Computed values

With a collision-limit estimate on ωB97M(2)//PBE0-D3(BJ), we obtain for the gas-phase reaction SbH2Cl → SbH2 + Cl (remark: not checked against measurements) a maximum possible log10 k∞ at 200 °C, k∞ in s⁻¹ of -18.6, a maximum possible log10 k∞ at 300 °C, k∞ in s⁻¹ of -12.6 and a maximum possible log10 k∞ at 400 °C, k∞ in s⁻¹ of -8.3.
With a collision-limit estimate on CCSD(T)//PBE0-D3(BJ), we obtain for the gas-phase reaction VHCl3 → VCl3 + H (remark: not checked against measurements; the program warned about an electronic state) a maximum possible log10 k∞ at 200 °C, k∞ in s⁻¹ of -6.1, a maximum possible log10 k∞ at 300 °C, k∞ in s⁻¹ of -2.3 and a maximum possible log10 k∞ at 400 °C, k∞ in s⁻¹ of 0.5.
With a collision-limit estimate on ωB97M-V//PBE0-D3(BJ), we obtain for the gas-phase reaction NbCl5(py) → NbCl5 + pyridine (py: pyridine) (remark: not checked against measurements) a maximum possible log10 k∞ at 200 °C, k∞ in s⁻¹ of 6.5, a maximum possible log10 k∞ at 300 °C, k∞ in s⁻¹ of 8.6 and a maximum possible log10 k∞ at 400 °C, k∞ in s⁻¹ of 10.1.
With a collision-limit estimate on r2SCAN-D4//PBE0-D3(BJ), we obtain for the gas-phase reaction AlF2 → AlF + F (remark: not checked against measurements) a maximum possible log10 k∞ at 200 °C, k∞ in s⁻¹ of -35.8, a maximum possible log10 k∞ at 300 °C, k∞ in s⁻¹ of -26.8 and a maximum possible log10 k∞ at 400 °C, k∞ in s⁻¹ of -20.5.
Calculations on the gas-phase reaction SnMe2(OH)2 → SnMe2(OH) + OH with a collision-limit estimate on PBE0-D3(BJ) (remark: not checked against measurements) yield a maximum possible log10 k∞ at 200 °C, k∞ in s⁻¹ of -24.0, a maximum possible log10 k∞ at 300 °C, k∞ in s⁻¹ of -16.7 and a maximum possible log10 k∞ at 400 °C, k∞ in s⁻¹ of -11.5.
With a collision-limit estimate on ωB97M-V//PBE0-D3(BJ), we obtain for the gas-phase reaction LaCl3 → LaCl2 + Cl (remark: not checked against measurements) a maximum possible log10 k∞ at 200 °C, k∞ in s⁻¹ of -41.7, a maximum possible log10 k∞ at 300 °C, k∞ in s⁻¹ of -31.5 and a maximum possible log10 k∞ at 400 °C, k∞ in s⁻¹ of -24.3.
Calculations on the gas-phase reaction WF5(NHtBu) → WF5 + NHtBu with a collision-limit estimate on ωB97M-V//PBE0-D3(BJ) (remark: not checked against measurements; unsure, as CCSD(T) disagrees) yield a maximum possible log10 k∞ at 200 °C, k∞ in s⁻¹ of -12.7, a maximum possible log10 k∞ at 300 °C, k∞ in s⁻¹ of -6.8 and a maximum possible log10 k∞ at 400 °C, k∞ in s⁻¹ of -2.7.
Calculations on the gas-phase reaction Sb(SiH3)3 → Sb(SiH3)2 + SiH3 with a collision-limit estimate on PBE0-D3(BJ) (remark: not checked against measurements) yield a maximum possible log10 k∞ at 200 °C, k∞ in s⁻¹ of -8.7, a maximum possible log10 k∞ at 300 °C, k∞ in s⁻¹ of -4.0 and a maximum possible log10 k∞ at 400 °C, k∞ in s⁻¹ of -0.6.
Calculations on the gas-phase reaction SiMe3(NH2) → SiMe3 + NH2 with a collision-limit estimate on CCSD(T)//PBE0-D3(BJ) (remark: not checked against measurements) yield a maximum possible log10 k∞ at 200 °C, k∞ in s⁻¹ of -31.7, a maximum possible log10 k∞ at 300 °C, k∞ in s⁻¹ of -23.0 and a maximum possible log10 k∞ at 400 °C, k∞ in s⁻¹ of -17.0.
With a collision-limit estimate on ωB97M(2)//PBE0-D3(BJ), we obtain for the gas-phase reaction [GaCl2(SMe)]2 → 2 GaCl2(SMe) (remark: not checked against measurements) a maximum possible log10 k∞ at 200 °C, k∞ in s⁻¹ of 2.5, a maximum possible log10 k∞ at 300 °C, k∞ in s⁻¹ of 5.5 and a maximum possible log10 k∞ at 400 °C, k∞ in s⁻¹ of 7.6.
Calculations on the gas-phase reaction [LuCl3]2 → 2 LuCl3 with a collision-limit estimate on r2SCAN-D4//PBE0-D3(BJ) (remark: not checked against measurements) yield a maximum possible log10 k∞ at 200 °C, k∞ in s⁻¹ of -6.2, a maximum possible log10 k∞ at 300 °C, k∞ in s⁻¹ of -1.9 and a maximum possible log10 k∞ at 400 °C, k∞ in s⁻¹ of 1.2.
With a collision-limit estimate on PBE0-D3(BJ), we obtain for the gas-phase reaction TiCl3(acac) → TiCl2(acac) + Cl (acac: acetylacetonato) (remark: not checked against measurements) a maximum possible log10 k∞ at 200 °C, k∞ in s⁻¹ of -14.9, a maximum possible log10 k∞ at 300 °C, k∞ in s⁻¹ of -9.4 and a maximum possible log10 k∞ at 400 °C, k∞ in s⁻¹ of -5.5.
Calculations on the gas-phase reaction Mo(CO)5(SMe2) → Mo(CO)5 + Me2S with a collision-limit estimate on r2SCAN-D4//PBE0-D3(BJ) (remark: not checked against measurements) yield a maximum possible log10 k∞ at 200 °C, k∞ in s⁻¹ of 3.7, a maximum possible log10 k∞ at 300 °C, k∞ in s⁻¹ of 6.3 and a maximum possible log10 k∞ at 400 °C, k∞ in s⁻¹ of 8.1.
Calculations on the gas-phase reaction Ca(tfac)2 → Ca(tfac) + tfac (tfac: trifluoroacetylacetonato) with a collision-limit estimate on ωB97M-V//PBE0-D3(BJ) (remark: not checked against measurements) yield a maximum possible log10 k∞ at 200 °C, k∞ in s⁻¹ of -38.9, a maximum possible log10 k∞ at 300 °C, k∞ in s⁻¹ of -28.5 and a maximum possible log10 k∞ at 400 °C, k∞ in s⁻¹ of -21.2.
With a collision-limit estimate on PBE0-D3(BJ), we obtain for the gas-phase reaction Li(iPr-fmd) → Li + iPr-fmd (iPr-fmd: N,N'-diisopropylformamidinato) (remark: not checked against measurements) a maximum possible log10 k∞ at 200 °C, k∞ in s⁻¹ of -22.8, a maximum possible log10 k∞ at 300 °C, k∞ in s⁻¹ of -15.8 and a maximum possible log10 k∞ at 400 °C, k∞ in s⁻¹ of -10.9.
Calculations on the gas-phase reaction NiCl2(thf) → NiCl2 + THF (thf: tetrahydrofuran) with a collision-limit estimate on ωB97M(2)//PBE0-D3(BJ) (remark: not checked against measurements) yield a maximum possible log10 k∞ at 200 °C, k∞ in s⁻¹ of 6.1, a maximum possible log10 k∞ at 300 °C, k∞ in s⁻¹ of 8.0 and a maximum possible log10 k∞ at 400 °C, k∞ in s⁻¹ of 9.3.